BH₂ on (CH₃)₃CN-precovered Mo(321) (3.0 (CH₃)₃CN/nm²), 1.67 nm² cell | rev-vdW-DF2 (remark: this method missed its lab check on clean surfaces; the layer rearranges into a lower form than its reference; the search may have missed a lower arrangement of the layer) | formation energy (against BH3(g) and H2(g)) -2.96 eV
Hf(NH₂)F₄* on Hf/N-terminated HfN(100) | r2SCAN+rVV10//rev-vdW-DF2 (remark: the same calculation in rev-vdW-DF2 missed its lab check) | formation energy (against Hf(s), HF(g), NH3(g) and H2(g)) -12.99 eV